Computed values

crystal	space group	system	method	remark	result
SiMe4 adsorbed on fluorinated β-Ga2O3(010), with 2.9 terminal F and 8.7 bridging F per nm²	-	coverage 0.73 per nm², intact	rev-vdW-DF2//r2SCAN+rVV10	not checked against measurements; the surface is metastable, as it has a lower form; a bond of the surface opens	energy of adsorption, negative when adsorption is favorable -0.60 eV
gas-phase reaction BiH2Cl → BiH2 + Cl	-	-	a collision-limit estimate on r2SCAN-D4//PBE0-D3(BJ)	not checked against measurements	upper bound on log10(k∞/s⁻¹) at 200 °C -16.9; upper bound on log10(k∞/s⁻¹) at 300 °C -11.2; upper bound on log10(k∞/s⁻¹) at 400 °C -7.2
amorphous In-Ga-Zn oxide (In:Ga:Zn = 4:2:3)	-	Zn atom (neighbours O at 1.84, 1.91, 2.02 and 2.18 Å; nearest metal In at 2.98 Å; 3.22 Å from the defect) at interstitial H (charge +1; as a hydroxyl; nearest metals In at 2.7 Å, Ga at 2.7 Å, In at 2.8 Å, In at 2.8 Å and Ga at 3.2 Å)	LAK ΔSCF on r2SCAN geometries	not checked against measurements; a learned potential made the glass; without the cell's charged background, about 0.2 eV higher per unit of positive charge	Zn 2p core-level binding energy shift relative to the Zn average in the defect-free film 0.44 eV
(100)-(2×1) Si0.5Ge0.5 with one H on each dimer atom	-	etch step (*Si)GeF3 + HF(g) → *SiH + GeF4(g) (HF breaking the last Ge-Si back bond; once the site has reacted with 2 HF), at a site where one Ge atom starts bonded to F at 1.72, F at 1.74, F at 1.74, Si at 2.39 Å, 1.22 nm² cell	rev-vdW-DF2//r2SCAN+rVV10	r2SCAN+rVV10 missed its lab check on barriers; a lower path may exist; one random arrangement of the alloy	intrinsic barrier from the adsorbed state 1.99 eV; TS energy relative to separated reactants 1.63 eV; transition-state energy relative to the adsorbed products 1.54 eV
InGaZnO4 (IGZO)	No. 10	(Si_Ga + Si_Ga) complex, Ga and Zn ordered in rows, charge +2	DFT (r2SCAN)	such values missed their lab check	O 1s ΔBE (initial state, defective minus perfect crystal, 2-atom average at 1.4 Å from the defect center) 0.69 eV; O 1s ΔBE (initial state, defective minus perfect crystal, 4-atom average at 2.4 Å from the defect center) 1.06 eV; O 1s ΔBE (initial state, defective minus perfect crystal, 2-atom average at 3.4 Å from the defect center) 0.97 eV
hexagonal La2O3	P-3m1	vacancy of La next to a vacancy of O, charge -2, spin 1/2, on the O site with 4 La at a mean 2.39 Å, about Cs symmetry, nucleus: La with 6 O at 2.31 to 2.83 Å, with the most spin	DD-PBE0 on HSE06 geometries	-	spin-up minus spin-down electron count in the atom's Voronoi cell 0.216 electrons
SbOBr2 → SbBr2 + O (gas phase)	-	-	B2GP-PLYP-D3(BJ)//ωB97X-D3(BJ)	not checked against measurements	0 K bond dissociation energy 2.79 eV
substrate-free 1L-SnO with one adsorbed Au atom	-	-	dielectric-dependent range-separated hybrid r2SCAN	-	maximum stable defect charge q_max 1 e; lowest accessible stable charge state q -1 e
polar Pca2₁ Hf0.5Zr0.5O2 containing Al on 6.25% of cation sites together with compensating O-site vacancies on 1.56% of O sites	-	(001) film at 0% biaxial strain, one quasi-random Hf15Zr15Al2O63 cell	DFT (PBEsol)	not checked against measurements	lattice constant a 5.230 Å; b-axis lattice constant 5.014 Å; cell length c 5.045 Å
amorphous SiOCN with 11 at.% H (Si40O40N18C10H14 model)	-	one NH3 molecule, at one cell's bottleneck, in a ring of 10 Si, 3 N and 7 O atoms, centred 2.12 Å from the nearest atom of the undisturbed glass, closest contact H to H 1.96 Å, at the transition state	r2SCAN+rVV10	the glass is a bond-switching model	sum of the net Bader charges of the molecule's atoms 0.02 e; maximum intramolecular bond distance 1.017 Å; maximum atomic displacement of the glass 0.25 Å; strain energy of the glass network 0.11 eV
Ge (germanium)	-	(v_Ge + v_Ge) complex, at the measured lattice, charge -3, spin 1/2, about C1 symmetry, nucleus: Ge with 3 Ge at 2.48 to 2.52 Å, 3.29 Å from the atom with the most spin	hybrid DFT (HSE06)	probably depends on the cell's size; sensitive to the k-mesh	spin-up minus spin-down electron count in the atom's Voronoi cell 0.151 electrons; s-orbital spin population in the atom's PAW sphere 0.035 electrons; integrated p spin density inside the atomic PAW sphere 0.057 electrons; d contribution to the site's PAW-sphere spin magnetisation 0.001 electrons
GaN(000-1) with adsorbed H	-	reaction H* → H(g) (desorption of a radical) at a surface N atom, H on three top atoms in four, 1.05 nm² cell	HSE06-D3(BJ)//r2SCAN+rVV10	not checked against measurements	desorption energy (E_des) 4.85 eV
dissociation of adsorbed CH3F into adsorbed CH3 and F on Cu(111)	-	-	optB88-vdW//rev-vdW-DF2	the same calculation in rev-vdW-DF2 missed its lab check	activation energy from the adsorbed reactant 1.29 eV; transition-state energy relative to the gas-phase reactant 1.06 eV
the aqueous equilibrium [HfF5(OH)]²⁻ + HF ⇌ [HfF6]²⁻ + H2O	-	-	ωB97M-V/C-PCM//B3LYP-D4 with no outer waters	not checked against measurements, and ωB97M-V/SMD's mean absolute error on binding constants is 8.1 log units	decadic logarithm of Keq at 25 °C 11.9
ferrite (iron)	-	Mn_Fe center	DFT (PBEsol)	the same calculation in RPBE missed its lab check	V_rel -0.2 Å^3; dE_f/dε for biaxial strain in the (110) plane, tension positive 3 meV/%; strain coefficient of the formation energy for uniaxial stress along [100], tension positive 1 meV/%
amorphous SiO2 with 4.1 OH/nm²	-	reaction Ru(tmm)(CO)3 → Ru(tmm)(CO)2* + CO (Ru(tmm)(CO)3 = tricarbonyl(trimethylenemethane)ruthenium) at a full inhibitor layer of (3-aminopropyl)triethoxysilane (bound by APTES + H* → SiC7H18NO2* + C2H6O; 1.4 per nm²), 1.45 nm² cell	HSE06-D3(BJ)//r2SCAN+rVV10	not checked against measurements; one patch of a glass that a learned potential made; other bonds change too; the slab has a lower form	energy change of reaction from isolated reactants to adsorbed products 1.20 eV; energy of the separated products relative to the separated reactants 1.32 eV
monoclinic ZrO2	P21/c	interstitial Zr, charge -1, spin 1/2, about C1 symmetry, nucleus: Zr with 7 O at 2.04 to 2.29 Å, 3.37 Å from the atom with the most spin	hybrid DFT (HSE06)	not checked against measurements	CQ(⁹¹Zr) -28.3 MHz; asymmetry of the EFG tensor 0.57
substitutional Rh on the Nb site in amorphous NbN	-	mean over sites	PBEsol on r2SCAN geometries	not checked against measurements; a learned potential made the glass; some hops end in hardly any well; sites were chosen for an easy hop of the host's atom	jump barrier into an adjacent niobium vacancy 0.84 eV; vacancy-assisted diffusion activation energy measured from the Nb self-diffusion value (difference of migration barriers, less the binding to the vacancy) -0.61 eV
amorphous In-Ga-Zn oxide (In:Ga:Zn = 5:1:3)	-	Zn atom (bonded to 4 O; 3.03 Å from the defect) at interstitial H (charge +1; as a hydroxyl; nearest metals Zn at 2.6 Å, In at 2.8 Å, Zn at 2.8 Å, In at 2.9 Å and Ga at 3.0 Å)	LAK on r2SCAN geometries	such values missed their lab check; a learned potential made the glass; includes a lasting rearrangement of the glass	⁶⁷Zn C_Q 24.0 MHz
Mo adatom on V(110)	-	-	transition-state theory on RPBE with PBEsol's prefactor	the same calculation in r2SCAN+rVV10 missed its lab check on barriers; the slab's magnetism may be an artefact	k_hop per path along the easiest direction (T = 25 °C) 1.8e+08 s⁻¹; k_hop per path along the easiest direction (T = 100 °C) 1.1e+09 s⁻¹; k_hop per path along the easiest direction (T = 250 °C) 9.5e+09 s⁻¹; k_hop per path along the easiest direction (T = 400 °C) 3.1e+10 s⁻¹
AlHCl2 adsorbed on the Al/Co-terminated CoAl(110) surface	-	-	rev-vdW-DF2	this method missed its lab check	Ead (negative = bound) -2.75 eV; formation energy referenced to solid Al and gas-phase HCl and H2 -4.41 eV
alpha-aluminum oxide	No. 167	O_i center, charge +2, spin 1, about C1 symmetry, nucleus: Al with 6 O at 1.77 to 1.94 Å, 1.87 Å from the atom with the most spin	hybrid DFT (HSE06)	a lower, rearranged state exists; the ground state is unsure; the isotropic part lacks core polarization	smallest-magnitude principal component of A(²⁷Al) -7.96 MHz; aluminum-27 A-tensor principal value ranked second by magnitude -12.4 MHz; ²⁷Al principal hyperfine constant Aii (largest in magnitude) -12.6 MHz
gas-phase dissociative ionization e⁻ + SiMe3Cl → SiMe3 + Cl⁺ + 2 e⁻	-	-	r2SCAN-D4//ωB97X-D3(BJ)	not checked against measurements	0 K thermochemical threshold energy 17.97 eV
a-GaZnO (Ga:Zn = 1:1)	-	Zn atom (neighbours O at 1.96, 2.04 and 2.35 Å; H at 1.60 Å; nearest metal Ga at 2.64 Å; 1.6 Å from the defect) at an O vacancy holding one H (charge -1; as H on metal; the missing O was bonded to 1 Ga and 3 Zn; nearest metals Ga at 1.5 Å, Zn at 1.7 Å, Zn at 1.8 Å, Zn at 2.0 Å and Ga at 3.3 Å)	DFT (r2SCAN)	such values missed their lab check; a learned potential made the glass; metals trap two of the electrons, and in HSE06 such forms are almost never as stable as charge +1	⁶⁷Zn C_Q -27.3 MHz; asymmetry ηQ of the quadrupole coupling tensor 0.71
reaction Mo((CH3)3CN)2(N(CH3)2)2* → Mo((CH3)3CN)(N(CH3)2)2* + (CH3)3CN* on Mo(110) precovered with 9.1 NH per nm²	-	1.75 nm² cell	r2SCAN+rVV10//rev-vdW-DF2	the same calculation in rev-vdW-DF2 missed its lab check on clean surfaces' barriers; the layer rearranges into a higher form than its reference, and a lower one may exist; it binds differently on the clean surface	coverage-induced shift of the transition-state energy from its clean-surface value, both relative to the gas phase 4.46 eV
InAs (indium(III) arsenide)	-	Re_In center	r2SCAN+rVV10	the spin is unsure	number of unpaired electrons (q = +2) 2; number of unpaired electrons (q = +1) 1; number of unpaired electrons (q = 0) 0.0; local magnetic moment on the Re atom in charge state +2, within its PAW sphere 1.34 μ_B; local magnetic moment on the Re atom in charge state +1, within its PAW sphere 0.69 μ_B
surface step PF2(ads) → PF(ads) + F(ads) on CsCl-structured RuSi(110) with mixed Ru/Si termination	-	-	rev-vdW-DF2	-	r(P···F) of the scissile bond in the transition structure 2.03 Å; rigid-slab imaginary frequency at the first-order saddle point, given as a positive number 165 1/cm; Bader charge on the adsorbate in the transition state (net) -0.60 e; zero-point energy correction to the forward activation energy -0.04 eV
HfZrO4	Pc	vacancy of O next to a vacancy of Zr, an ordered alloy, in its lowest form at each charge	DD-r2SCAN	not checked against measurements	relaxation volume in charge state -3 with the Fermi level at the valence band maximum 6.5 Å^3; relaxation volume in charge state -3 with the Fermi level at the conduction band minimum 0.0 Å^3
the aqueous cleavage of the Si-N bond of SiF-NH at a corner of the cage Si4(NH)6, whose other corners bear H (a cluster model of silicon nitride) by F⁻	-	3 further explicit waters, etchant at 1 mol/L, associative path	LC-ωPBE-D3(BJ)/SMD//B3LYP-D4	this method missed its lab check	ΔG of the reactant complex vs. separated reactants (25 °C) 29.2 kJ mol⁻¹; activation free energy from the separated reactants to the first transition state (Si–F bond formation) at 25 °C 61.1 kJ mol⁻¹; Gibbs free energy at 25 °C of adduct intermediate Int1 referenced to the infinitely separated reactants 28.4 kJ mol⁻¹; G(TS2) − G(separated reactants) for H transfer at 25 °C 43.5 kJ mol⁻¹; free energy of intermediate 2 (an adduct) with respect to the isolated reactants at 25 °C 42.1 kJ mol⁻¹; ΔG(separated reactants → product complex) at 25 °C -56.7 kJ mol⁻¹
ZrI3 adsorbed on Si-terminated ZrSi2(021) (axes c < a < b)	-	-	optB88-vdW//rev-vdW-DF2	the same calculation in rev-vdW-DF2 missed its lab check on binding energies	harmonic free energy of adsorption at 10 Pa and 200 °C -2.47 eV; harmonic free energy of adsorption at 10 Pa and 300 °C -2.18 eV; harmonic free energy of adsorption at 10 Pa and 400 °C -1.90 eV
wurtzite AlN with Mg on 16.7% of the cation sites and Ta on 8.33% of the cation sites	-	(0001) film at +1% biaxial strain, one quasi-random Al36Mg8Ta4N48 cell	DFT (PBEsol)	not checked against measurements	piezoelectrically stiffened longitudinal sound velocity along the c axis 8.37 km/s
the gas-phase ion-pair formation e⁻ + WCl5(SH) → WCl5⁺ + SH⁻ + e⁻	-	-	B2GP-PLYP-D3(BJ)//ωB97X-D3(BJ)	not checked against measurements	0 K thermochemical threshold energy 7.89 eV